Calculated properties

Compound & Space group & Method & ΔE_f [eV per atom] \\
\hline
SrIrPt & Imma, orthorhombic & r2SCAN & -0.64 \\
MgPdAuZn & Pmmm, orthorhombic & r2SCAN & -0.54 \\